Calculated properties

Mg₂In₂S₅ (P3̄m1), carriers: holes, per-atom: 0.05 by DFT (PBEsol) => superconducting transition temperature at a doping of 0.05 holes per atom 0.7 K, superconducting T_c from an anisotropic calculation at a hole concentration of 0.05 per atom 0.8 K, EPC constant λ for p-type doping of 0.05 holes/atom 0.45, Allen–Dynes logarithmic average frequency (0.05 holes/atom) 10.6 meV